Calculated properties

With a mean-field microkinetic model on rev-vdW-DF2 (worse than guessing on published processes), we obtain for thermal ALD of Co on Co(0001) from Co(iPr-amd)2, then B2H6 (doses: 10 Pa for 2 s then 100 Pa for 10 s, with 5 s purges, iPr-amd: N,N'-diisopropylacetamidinate) (remark: this model missed its lab check; the precursor already loosens a ligand as it lands; the model has no sink for the precursor's carbon, so any that stays limits growth; saturation is unsure, as dense layers rebuild the surface; no growth of Co, with solid B favoured; that may be false, as this functional puts deposition too far uphill) a net per-cycle Co growth at 300 °C of 0.00 atoms/nm² and a net per-cycle Co growth at 400 °C of 0.00 atoms/nm².
Calculations on the Co(tmeda)Cl<sub>2</sub>/SiCl<sub>4</sub>/H<sub>2</sub> thermal ALD process for CoSi<sub>2</sub> on Co/Si-terminated CoSi<sub>2</sub>(110) (doses: 10 Pa for 2 s then 100 Pa for 10 s then 100 Pa for 10 s, with 5 s purges, tmeda: tetramethylethylenediamine) with a mean-field microkinetic model on optB88-vdW//rev-vdW-DF2 (worse than guessing on published processes) (remark: this model missed its lab check; growth from the precursor alone may be false; the model has no sink for the precursor's carbon, so any that stays limits growth; self-limited growth, off the film's composition; the precursor alone deposits more if its residues can form a compound) yield a net per-cycle Co growth at 400 °C of 1.6 atoms/nm² and a net per-cycle Si growth at 400 °C of 0.00 atoms/nm².